Calculations on Be3CdO4 in I-42m (on the lattice of Be3ZnO4) with HSE06@PBE yield a theoretical E_g of 5.00 eV.
With rev-vdW-DF2, we obtain for Bi₃SbTe₆ in Pm (+1.2% uniaxial strain along [100]) a theoretical E_g of 0.16 eV.
Experimentally, ZnS0.5Te0.5 (alloy) has a band gap of 2.36 eV. Calculations on Zn2STe in P3m1 with LDA yield a theoretical E_g of 0.17 eV.
Calculations on MoSTaTe₃ in P3m1 (-1.2% uniaxial strain along [1-100]) with optB88-vdW yield a theoretical E_g of 0.00 eV.
Calculations on InN₅Sc₂Y₂ in C2/m with LDA yield a theoretical E_g of 0.70 eV.
With r²SCAN, we obtain for CdZnS2 in P3m1 (P3m1 order with 38% unlike pairs) a theoretical E_g of 1.78 eV.
Calculations on GeO₆Si₂ in C2 with GW (G0W0@PBE) yield a theoretical E_g of 7.75 eV.
With LDA, we obtain for Au₃Mg in Pm3̄m a theoretical E_g of 0.00 eV.